Calculated properties

DFT-r2SCAN run on monoclinic LaVNbO6 (lanthanum vanadium niobium oxide) (C2) finished: net spin moment = 0.11 μB/atom
PW91 run on cubic Fe4N (iron nitride) (Pm-3m) finished: net spin moment = 1.42 μB/atom [observed: saturation moment per atom = 1.8 μB]
DFT-PBEsol run on cubic Cs2NaCoF6 (cesium sodium cobalt fluoride) (Fm-3m), -0.5% uniaxial strain along [111] finished: net spin moment = 0.40 μB/atom
DFT-PBEsol run on monoclinic MnCoGeSi (P2_1), +2% biaxial strain in the (001) plane (remark: doubtful) finished: net spin moment = 0.44 μB/atom
PBE+U run on Ti9MnO20 (C2/m) finished: net spin moment = 0.10 μB/atom
PBE+U run on orthorhombic EuRe2BSi (Cmcm) finished: net spin moment = 1.39 μB/atom
DFT-PBE run on monoclinic FeCoSb4 (iron cobalt antimonide) (P2/m) finished: net spin moment = 0.06 μB/atom
DFT-PBEsol run on tetragonal Co-Pd compound Co2Pd (I4/mcm) finished: net spin moment = 1.36 μB/atom
DFT-r2SCAN run on Sr4ZrCr3O12 (Cmmm) finished: net spin moment = 0.30 μB/atom
DFT-r2SCAN run on hexagonal Ba2Sr2V2O9 (barium strontium vanadium oxide) (P6_3/m) finished: net spin moment = 0.00 μB/atom
SCAN run on orthorhombic ordered CrHf0.5Zr0.5N2 (Cmmm), -3% biaxial strain in the (001) plane finished: net spin moment = 0.68 μB/atom
DFT-PBE run on monoclinic GdGa2AlO6 (gadolinium gallium aluminum oxide) (Cm), at 3 GPa finished: net spin moment = 0.70 μB/atom
DFT-PBE run on tetragonal La-Mn-Co-Ga compound La2MnCoGa2 (P4/nmm) finished: net spin moment = 0.00 μB/atom
DFT-PBEsol run on rhombohedral Mn3FeGe4 (manganese iron germanide) (R3), at 4 GPa finished: net spin moment = 0.87 μB/atom
PBE+U run on monoclinic KCoAs3O9 (Cc) finished: net spin moment = 0.21 μB/atom
PBE+U run on monoclinic Na4V2O7 (sodium vanadium oxide) (C2/m) finished: net spin moment = 0.00 μB/atom